Calculated properties

crystal  case  method  remark  result
AbC AbC-stacked ZrSSe/SnSe2 heterobilayer with ZrSSe on top, ordered Se-Zr-S from the bottom  sites lettered from the bottom, anions in capitals, strained to a common lattice  optB86b-vdW  not checked against measurements  valence band maximum relative to the vacuum above -5.888 eV; conduction band minimum relative to the vacuum above -5.340 eV
a CuInP2S6-type monolayer of CuGaP2S6  relaxed from a polar start, dipole pointing up  DFT (LDA)  not checked against measurements; another form is lower than the polar one  valence band maximum relative to the vacuum above -5.931 eV; conduction band minimum relative to the vacuum above -4.305 eV
bilayer of WSiGeN4 (N-Ge-N-W-N-Si-N from the bottom) on MoSi2N4 in AbBcBbA BcCaCcB stacking  sites lettered from the bottom, anions in capitals, strained to a common lattice  rev-vdW-DF2 with spin-orbit coupling  not checked against measurements  valence band maximum relative to the vacuum above (at Γ) -4.805 eV; share of the valence band maximum on layer 1 from the bottom 98 %; share of the valence band maximum on layer 2 from the bottom 2 %; conduction band minimum relative to the vacuum above (at K) -3.440 eV; share of the conduction band minimum on layer 1 from the bottom 0.00 %; share of the conduction band minimum on layer 2 from the bottom 100 %
a bilayer of WSiGeN4 (N-Si-N-W-N-Ge-N from the bottom) on WSiGeN4 (N-Ge-N-W-N-Si-N from the bottom) in AbBcBbA BcCaCcB stacking  sites lettered from the bottom, anions in capitals  optB86b-vdW  not checked against measurements  valence band maximum relative to the vacuum above -5.501 eV; conduction band minimum relative to the vacuum above -3.996 eV
a bilayer of HfSSe (Se-Hf-S from the bottom) on SnS2 in AbC BcA stacking  sites lettered from the bottom, anions in capitals, strained to a common lattice  HSE06 on r2SCAN+rVV10 geometries  not checked against measurements  valence band maximum relative to the vacuum above (at Γ) -6.292 eV; share of the valence band maximum on layer 1 from the bottom 0.00 %; share of the valence band maximum on layer 2 from the bottom 100 %; conduction band minimum relative to the vacuum above (at M) -4.958 eV; share of the conduction band minimum on layer 1 from the bottom 62 %; share of the conduction band minimum on layer 2 from the bottom 38 %